DFT results

## LaPdMnGe2 (I-4m2), -1% biaxial strain in the (110) plane
r2SCAN results
frequency of the lowest Γ-point optical mode (negative values denote imaginary frequencies): 71.00 cm-1

## tetragonal SnNi6Ta (#123)
PBEsol results
frequency of the lowest Γ-point optical mode (negative values denote imaginary frequencies): 116.2 cm-1
basal-plane resistivity due to electron-phonon scattering at 300 K: 33.88 uOhm cm
phonon-limited electrical resistivity ρ_c at 300 K: 45.53 uOhm cm
electron-phonon coupling constant λ: 0.226
electronic mean free path at T = 300 K: 7.238 nm

## Ga4AlPAs4 (R3m)
r2SCAN results
frequency of the lowest Γ-point optical mode (negative values denote imaginary frequencies): 48.58 cm-1

## InCl2Br (C2/m), +4.5% shear strain between [010] and [001]
r²SCAN+D3(BJ) results
frequency of the lowest Γ-point optical mode (negative values denote imaginary frequencies): 56.41 cm-1

## cubic W4ZrSc (#216), biaxially strained by -2.25% in the (111) plane
r2SCAN results
frequency of the lowest Γ-point optical mode (negative values denote imaginary frequencies): 133.9 cm-1

## tetragonal Ni2Pd2GeSi (#99)
r2SCAN results
frequency of the lowest Γ-point optical mode (negative values denote imaginary frequencies): 113.1 cm-1

## cubic Y3MgN (#221), biaxially strained by -3% in the (001) plane
PET-OMAD-S (machine-learned potential) results
frequency of the lowest Γ-point optical mode (negative values denote imaginary frequencies): 119.6 cm-1

## rhombohedral NaIBr6 (#148)
r2SCAN results
frequency of the lowest Γ-point optical mode (negative values denote imaginary frequencies): 43.69 cm-1
ε_∞ (isotropic average): 4.739
directionally averaged long-wavelength refractive index: 2.177

## LuNbAl4 (F-43m)
rev-vdW-DF2 results
frequency of the lowest Γ-point optical mode (negative values denote imaginary frequencies): 124.4 cm-1

## tetragonal CuBiSeO (#129), under 6 GPa
r2SCAN results
frequency of the lowest Γ-point optical mode (negative values denote imaginary frequencies): 61.09 cm-1
average κ_L at 300 K: 2.559 W/(m·K)
lattice thermal conductivity κ_⊥ (normal to c) at 300 K: 3.086 W/(m·K)
c-axis lattice thermal conductivity at 300 K: 1.505 W/(m·K)
average κ_L at 300 K (isotopically pure): 2.562 W/(m·K)
lab value: CuBiSeO (P4/nmm): thermal conductivity = 0.9 W/(m K) (298 K, total, undoped), thermal conductivity = 0.52 W/(m K) (298 K, lattice part, undoped, electronic part subtracted via Wiedemann-Franz), thermal conductivity = 0.52 W/(m K) (298 K, lattice part, undoped)

## trigonal PbAuAs (#156)
HSE06 results
frequency of the lowest Γ-point optical mode (negative values denote imaginary frequencies): 41.45 cm-1

## WMo2STe3Se2 (Cm), +1.5% biaxial strain in the (001) plane
rVV10 results
frequency of the lowest Γ-point optical mode (negative values denote imaginary frequencies): 73.36 cm-1

## tetragonal GaW2Si3 (#99)
PET-OMat-S (machine-learned potential) results
frequency of the lowest Γ-point optical mode (negative values denote imaginary frequencies): 124.2 cm-1

## orthorhombic Ga3BNP3 (#38)
PET-OMAD-S (machine-learned potential) results
frequency of the lowest Γ-point optical mode (negative values denote imaginary frequencies): 98.75 cm-1

## tetragonal In4TiN5 (#119)
PET-MAD-S 1.6 (machine-learned potential) results
frequency of the lowest Γ-point optical mode (negative values denote imaginary frequencies): 78.31 cm-1

## AlGaSe5 (I-4), at 1 GPa
r²SCAN+D3(BJ)-ATM results
frequency of the lowest Γ-point optical mode (negative values denote imaginary frequencies): 93.90 cm-1
ε_∞ (isotropic average): 9.386
directionally averaged long-wavelength refractive index: 3.064
birefringence (n_e − n_o): -0.702

## orthorhombic RuMgO4 (#30), biaxially strained by +1.6% in the (001) plane
PBEsol results
frequency of the lowest Γ-point optical mode (negative values denote imaginary frequencies): 154.5 cm-1

## rhombohedral ZnCuAgSr (#160)
PBEsol results
frequency of the lowest Γ-point optical mode (negative values denote imaginary frequencies): 76.46 cm-1
basal-plane resistivity due to electron-phonon scattering at 300 K: 8.228 uOhm cm
phonon-limited electrical resistivity ρ_c at 300 K: 28.83 uOhm cm
electron-phonon coupling constant λ: 0.366
electronic mean free path at T = 300 K: 11.22 nm

## tetragonal BiY2O2 (#139)
SevenNet-l3i5 (machine-learned potential) results
frequency of the lowest Γ-point optical mode (negative values denote imaginary frequencies): 58.13 cm-1

## orthorhombic Ca4OS3 (#31)
PBE0 results
frequency of the lowest Γ-point optical mode (negative values denote imaginary frequencies): 48.03 cm-1

## cubic GaNiCo2 (#216)
r2SCAN results
frequency of the lowest Γ-point optical mode (negative values denote imaginary frequencies): 184.9 cm-1

## orthorhombic SO2 (#41), under 3 GPa
PET-OMAD-S+D3(BJ) (machine-learned potential) results
frequency of the lowest Γ-point optical mode (negative values denote imaginary frequencies): 79.37 cm-1

## cubic Co3Si (#225)
optB88-vdW results
frequency of the lowest Γ-point optical mode (negative values denote imaginary frequencies): 238.9 cm-1

## monoclinic Ni2Pt3 (#12), constrained to the Rh3Ni2 lattice
PBEsol results
frequency of the lowest Γ-point optical mode (negative values denote imaginary frequencies): 127.4 cm-1